DFT results

When Cu at an interstitial site complexed with Ca substituting for Al in α-aluminum(III) oxide (charge +2, spin 1, about C1 symmetry, nucleus: Al with 6 O at 1.80 to 1.99 Å and 1 Cu at 2.27 Å, 2.27 Å from the atom with the most spin) is calculated with HSE06 hybrid DFT (remark: the isotropic part lacks core polarization), the isotropic ²⁷Al hyperfine coupling a is -5.88 MHz and the axial ²⁷Al hyperfine coupling b (A∥ = a + 2b) is 0.64 MHz.